First-principles data

According to r2SCAN, tungsten incorporated on the boron sublattice (WB) in zincblende BP has a distance from the W atom to its nearest neighbour, P (charge +1) of 2.23 Å, a displacement of the W atom from the lattice site (charge +1) of 0.14 Å, a distance from the W atom to its nearest neighbour, P (charge 0) of 2.20 Å, a displacement of the W atom from the lattice site (charge 0) of 0.08 Å, a distance from the W atom to its nearest neighbour, P (charge -1) of 2.19 Å and a displacement of the W atom from the lattice site (charge -1) of 0.01 Å.